## AlP (P42/mnm)
BLYP results
energy relative to the zinc blende structure: 61.93 meV/atom

## rock-salt AlAs (Fm-3m)
PBEsol+SOC results
remark: doubtful: it includes the strain energy of another functional's geometry
energy relative to the zinc blende structure: 199.8 meV/atom

## BeSe (P63/mmc)
SevenNet-l3i5+D3(BJ) (machine-learned potential) results
energy relative to the zinc blende structure: 447.2 meV/atom

## GaAs (gallium arsenide) (P6<sub>3</sub>/mmc)
GFN1-xTB (tight binding) results
energy relative to the zinc blende structure: 255.4 meV/atom

## GaP (gallium phosphide) (P4<sub>2</sub>/mnm)
GFN1-xTB (tight binding) results
energy relative to the zinc blende structure: 53.10 meV/atom

## BeO (beryllium oxide) (I4/m)
WC results
energy relative to the zinc blende structure: 99.26 meV/atom

## B1 magnesium selenide
LDA results
energy relative to the zinc blende structure: -57.55 meV/atom

## wurtzite ZnSe (P63mc)
HSE06 results
remark: doubtful: it includes the strain energy of another functional's geometry
energy relative to the zinc blende structure: 3.34 meV/atom

## B8 beryllium telluride
MACE-MPA-0 (machine-learned potential) results
energy relative to the zinc blende structure: 473.6 meV/atom

## BP (R-3m)
LDA results
energy relative to the zinc blende structure: 100.6 meV/atom

## cinnabar (mercury sulfide)
revPBE0 results
remark: doubtful: it includes the strain energy of another functional's geometry
energy relative to the zinc blende structure: 23.33 meV/atom

## GaSb (P42/mnm)
LDA results
energy relative to the zinc blende structure: 87.15 meV/atom

## AlSb (P42/mnm)
RPA@r2SCAN results
energy relative to the zinc blende structure: 87.18 meV/atom

## B4 zinc oxide
GGA-PBEsol results
energy relative to the zinc blende structure: -6.84 meV/atom

## MgTe (magnesium telluride) (Fm-3m)
RPA@r2SCAN results
energy relative to the zinc blende structure: 45.93 meV/atom

## ZnTe (zinc telluride) (P6<sub>4</sub>22)
HSE06 results
remark: doubtful: it includes the strain energy of another functional's geometry
energy relative to the zinc blende structure: 160.4 meV/atom